crystal	symmetry	method	remark	formation enthalpy [eV atom⁻¹]
CaPbAg4Ge2S8	P222	HSE06	-	-0.57
NiCu5Sn2	#25	LDA	doubtful: it includes the strain energy of another functional's geometry	-0.04
Ag5Au3	#10	HSE06	-	-0.04
LuAuOS	#67	mBEEF	doubtful: it includes the strain energy of another functional's geometry	-2.00
V2InO6	#12	PBEsol	-	-2.21
VRhCoPt	#47	r2SCAN	doubtful: it includes the strain energy of another functional's geometry	-0.37
ordered Mg0.4Zn0.6S0.2Se0.8	#160	r2SCAN+D3(BJ)	doubtful: it includes the strain energy of another functional's geometry	-1.11
Cu3Ge	#139	vdW-DF-cx	doubtful: it includes the strain energy of another functional's geometry	0.00